First-principles data

Task: estimate the MACE-MPA-0 (machine-learned potential) result for columbite TiO2 (+0.8% uniaxial strain along [001]).
Answer: energy relative to the unstrained cell 0.511 meV/atom and uniaxial stress, positive in tension 1.919 GPa

Q: What does PBEsol give for MnFe2Co4Ni5 [Pmmm] (+1.2% uniaxial strain along [001]) (remark: doubtful)?
A: The energy relative to the unstrained cell is 0.750 meV/atom.

Task: estimate the r2SCAN result for a sheet of WMoS2Se2 (+3.2% uniaxial strain along a shortest lattice vector).
Answer: energy relative to the unstrained cell 10.96 meV/atom and uniaxial stress, positive in tension 3.594 N/m

Q: What does r2SCAN give for TaNbC [P3m1] (+4.5% biaxial strain in the (10-10) plane)?
A: The energy relative to the unstrained cell is 74.24 meV/atom and the mean in-plane stress, positive in tension is 17.89 GPa.